Compound & Space group & Theory & Remark & Formation energy referenced to the Cm phases of Sc2GaAlN4 and Sc2GaBN4 [meV per atom] \\
\hline
Sc4Ga2AlBN8 & P1, triclinic & hybrid DFT (HSE06) & doubtful: it includes the strain energy of another functional's geometry & 59.09 \\